Computed values

compound, symmetry, case, functional, remark, result
B4 Co3 Fe4 Ni1, Amm2, "neutral Co vacancy defect (next to 4 B, 4 Co, 4 Fe and 3 Ni), 36-atom cell, from the pure elements", r²SCAN, -, E_form 1.76 eV
Bi1 Rh4 Sb3 Sr2, C222, "neutral Rh vacancy defect (site 2 of 3), 30-atom cell", HSE06, -, average DOS within approximately ±0.4 eV of the Fermi level 0.513 states/eV per atom
Au1 Cl2 Cs4 H1, P2/m, "substitutional Te impurity at the Cl site (site 1 of 2), 1 in 8", SevenNet-l3i5+D3(BJ) (machine-learned potential), -, ΔE_sub 2.73 eV
Fe1 Mg1 O5 P1, P1, "neutral Fe vacancy defect, 32-atom cell, from the pure elements", HSE06, doubtful: it includes the strain energy of another functional's geometry, E_form 8.19 eV
Ca2 Cu3 Mg1 Sn4, C222, -, PBEsol, -, a-axis lattice constant 6.136 Å; b-axis lattice constant 6.161 Å; c lattice constant 11.45 Å
Y6As2Sb3Bi, P-1, "Sn substituting for Sb (site 2 of 2), 1 in 12", BEEF-vdW, -, average DOS within approximately ±0.4 eV of the Fermi level 0.205 states/eV per atom
ilmenite NiTiO3, -, "substitutional Hf impurity at the Ti site, 1 in 8", GAM, not the ground state; doubtful: it includes the strain energy of another functional's geometry, ΔE_sub -0.86 eV
Ca4 N1 Pd2(100) surface, I4/mmm, 9.3 Å film, HSE03, "doubtful: the k-mesh, or the interpolation on it, may be too coarse", average DOS within approximately ±0.2 eV of the Fermi level 0.316 states/eV per atom
trirutile Cr2WO6, -, "neutral Cr vacancy defect, 36-atom cell, from the pure elements", PBEsol, not the ground state, E_form 3.64 eV
Mg1 O3 Ti1(100) surface, P-1, 10.0 Å film, mTASK, -, EA 0.46 eV
Au6 Cu1 In2(110) surface, P42/mnm, 12.5 Å film, PBEsol, -, surface energy σ 1.01 J m-2
Cu3 Ga3 Se2 Te4, Cc, "neutral Te vacancy defect (site 4 of 4), 24-atom cell, from the pure elements", LDA, doubtful: it includes the strain energy of another functional's geometry, E_form 2.57 eV
Fe1 Si2, P4/mmm, "substitutional Al impurity at the Si site, 1 in 36", optB88-vdW, -, average DOS within approximately ±0.4 eV of the Fermi level 0.393 states/eV per atom
In5 Sb1 Te9, P31m, -, r²SCAN+D3(BJ), -, average DOS within approximately ±0.4 eV of the Fermi level 0.224 states/eV per atom
Pd1 Rh1 Y1 Zn1, F-43m, -, SevenNet-l3i5 (machine-learned potential), -, V/N 17.6 A^3/atom
La1 Ru2 Si2 Sr1, P4mm, "neutral La vacancy defect, 24-atom cell", rSCAN, -, average DOS within approximately ±0.4 eV of the Fermi level 0.498 states/eV per atom